At the LDA level, F substituting for O (next to 1 Nb and 2 V) in Nb2WVO8 in P2/m (6.25% F) (remark: doubtful: the cells may differ in a second way, such as a distortion that only some of them made, so their differences needn't come from the stated change) shows a lattice parameter a of 4.794 Å, a unit cell dimension b of 2.825 Å, a unit-cell parameter c of 9.580 Å, a doped-site bond distance d_avg, averaged over the 3 nearest neighbours of 2.169 Å and a per-atom volume change ΔV/V_0 of 0.403 %.

At the PET-OMAD-S (machine-learned potential) level, neutral C_i in CHf2N in C2/m (32-atom cell, from the pure elements) shows a defect formation enthalpy ΔH_f of 4.87 eV.